* ZrTiBSe (R3m): HSE06 (remark: doubtful: it includes the strain energy of another functional's geometry) E_form -1.08 eV per atom
* Al4PtRh3 (Pmmm): PBEsol θD^el 453.4 K